Computed values

When the band of the wag of GeH2 bonded to Ge and Si (one mode per cell) at the reacting site after the step Ge2H6(g) → Ge2H5* + H* (at neighbouring atoms of two dimers in one row (bare Si and bare Si)) on clean (2 × 1) Si(001) surface (2.4 nm² supercell) is calculated with r²SCAN+rVV10 (remark: not checked against measurements; this method's intensities are noisy on Si and Ge, and weak ones by twofold or more; the product may have lower forms), the IR intensity per cell from the dynamic dipole normal to the surface is 35 km/mol.
We ran r²SCAN+rVV10 on the band of the Hf-N stretch of N bonded to two C and Hf (mixed with the skeletal bend at N bonded to two C and Hf; the lower in wavenumber of 2 such; 2 modes per cell) at the reacting site before the step O-H* + O-Hf(NEtMe)3* → (O)2Hf(NEtMe)2* + HNEtMe (earlier: Hf(NEtMe)4 binds at O-H and loses NEtMe as HNEtMe) on a-SiO2 (4.1 OH/nm²) (1.5 nm² supercell) (remark: not checked against measurements; one small patch, and a learned potential made the glass) and found that its IR intensity per cell from the dynamic dipole normal to the surface is 2.9 km/mol.